First-principles data

At the r2SCAN+SOC level, p-type transport in Rb2N3I (space group P4/mbm, no. 127) shows a thermopower at 300 K for a doping level of 1e+18 cm⁻³ of 669 uV/K, a thermopower at 300 K for a doping level of 1e+19 cm⁻³ of 472 uV/K, a thermopower at 300 K for a doping level of 1e+20 cm⁻³ of 285 uV/K and a thermopower at 300 K for a doping level of 1e+21 cm⁻³ of 141 uV/K.

At the HSE06+SOC level, CB electrons in aluminum orthoniobate (space group Pbcn, no. 60) shows a thermopower at 300 K for a doping level of 1e+18 cm⁻³ of -605 uV/K, a thermopower at 300 K for a doping level of 1e+19 cm⁻³ of -408 uV/K, a thermopower at 300 K for a doping level of 1e+20 cm⁻³ of -218 uV/K and a thermopower at 300 K for a doping level of 1e+21 cm⁻³ of -69 uV/K.

According to HSE06+SOC, CB electrons in ordered Ga0.5Al0.5Sb (space group P-4m2, no. 115) has a thermopower at 300 K for a doping level of 1e+18 cm⁻³ of -312 uV/K, a thermopower at 300 K for a doping level of 1e+19 cm⁻³ of -136 uV/K and a thermopower at 300 K for a doping level of 1e+20 cm⁻³ of -51 uV/K.

According to r2SCAN+SOC, p-type transport in praseodymium oxide bromide (space group P4/nmm, no. 129) has a thermopower at 300 K for a doping level of 1e+18 cm⁻³ of 639 uV/K, a thermopower at 300 K for a doping level of 1e+19 cm⁻³ of 443 uV/K, a thermopower at 300 K for a doping level of 1e+20 cm⁻³ of 258 uV/K and a thermopower at 300 K for a doping level of 1e+21 cm⁻³ of 103 uV/K.

According to r2SCAN+SOC, electrons in Ba3MgPtO6 (space group R-3c) (remark: The electrons are so heavy that they may hop rather than move in bands, which the calculation assumes) has a thermopower at 300 K for a doping level of 1e+18 cm⁻³ of -780 uV/K, a thermopower at 300 K for a doping level of 1e+19 cm⁻³ of -582 uV/K, a thermopower at 300 K for a doping level of 1e+20 cm⁻³ of -384 uV/K and a thermopower at 300 K for a doping level of 1e+21 cm⁻³ of -193 uV/K.

At the HSE06+SOC level, CB electrons in chromium diphosphide (space group C2/m, no. 12) shows a thermopower at 300 K for a doping level of 1e+18 cm⁻³ of 16 uV/K, a thermopower at 300 K for a doping level of 1e+19 cm⁻³ of 16 uV/K, a thermopower at 300 K for a doping level of 1e+20 cm⁻³ of 16 uV/K and a thermopower at 300 K for a doping level of 1e+21 cm⁻³ of 7 uV/K.

At the HSE06+SOC level, p-type transport in Ga2SrBa2As4 (space group C2/m, no. 12) shows a thermopower at 300 K for a doping level of 1e+18 cm⁻³ of 499 uV/K, a thermopower at 300 K for a doping level of 1e+19 cm⁻³ of 303 uV/K, a thermopower at 300 K for a doping level of 1e+20 cm⁻³ of 129 uV/K and a thermopower at 300 K for a doping level of 1e+21 cm⁻³ of 40 uV/K.

According to r2SCAN+SOC, CB electrons in AlBiAsO6 (space group P-31c, no. 163) (remark: The undoped crystal's own electrons and holes change the coefficient by 10 μV/K or more up to 10²¹ per cm³ at 300 K, up to 10²¹ at 600 K and up to 10²¹ at 900 K, and the second set's often at heavier doping and lower temperature too. Those values, of which some even have their sign reversed, hang on the overlap, and on giving electrons and holes the same relaxation time. r2SCAN can close a real gap. HSE06 gives these bands no gap) has a thermopower at 300 K for a doping level of 1e+18 cm⁻³ of 3 uV/K, a thermopower at 300 K for a doping level of 1e+19 cm⁻³ of 2 uV/K, a thermopower at 300 K for a doping level of 1e+20 cm⁻³ of -1 uV/K and a thermopower at 300 K for a doping level of 1e+21 cm⁻³ of -25 uV/K.

At the HSE06+SOC level, p-type transport in In2SiF6 (space group Fmmm, no. 69) shows a thermopower at 300 K for a doping level of 1e+18 cm⁻³ of 526 uV/K, a thermopower at 300 K for a doping level of 1e+19 cm⁻³ of 328 uV/K, a thermopower at 300 K for a doping level of 1e+20 cm⁻³ of 142 uV/K and a thermopower at 300 K for a doping level of 1e+21 cm⁻³ of 33 uV/K.

At the r2SCAN+SOC level, CB electrons in InHg2AgS4 (space group Cm, no. 8) (remark: The undoped crystal's own electrons and holes change the coefficient by 10 μV/K or more up to 10¹⁸ per cm³ at 300 K, up to 10¹⁹ at 600 K and up to 10¹⁹ at 900 K, and the second set's often at heavier doping and lower temperature too. Those values hang on the gap, and on giving electrons and holes the same relaxation time. r2SCAN usually makes a gap too narrow. HSE06 gives these bands a gap of 0.68 eV) shows a thermopower at 300 K for a doping level of 1e+18 cm⁻³ of -120 uV/K and a thermopower at 300 K for a doping level of 1e+19 cm⁻³ of -58 uV/K.

According to r2SCAN+SOC, electrons in AgPt2Se3 (space group P-3m1) (remark: The undoped crystal's own electrons and holes change the coefficient by 10 μV/K or more up to 10¹⁸ per cm³ at 300 K, up to 10¹⁹ at 600 K and up to 10²⁰ at 900 K, and the second set's often at heavier doping and lower temperature too. Those values hang on the gap, and on giving electrons and holes the same relaxation time. r2SCAN usually makes a gap too narrow. HSE06 gives these bands a gap of 0.55 eV) has a thermopower at 300 K for a doping level of 1e+18 cm⁻³ of -414 uV/K, a thermopower at 300 K for a doping level of 1e+19 cm⁻³ of -279 uV/K, a thermopower at 300 K for a doping level of 1e+20 cm⁻³ of -128 uV/K and a thermopower at 300 K for a doping level of 1e+21 cm⁻³ of -40 uV/K.

According to r2SCAN+SOC, CB electrons in CuLuSrS3 (space group Cmcm, no. 63) has a thermopower at 300 K for a doping level of 1e+18 cm⁻³ of -437 uV/K, a thermopower at 300 K for a doping level of 1e+19 cm⁻³ of -244 uV/K and a thermopower at 300 K for a doping level of 1e+20 cm⁻³ of -87 uV/K.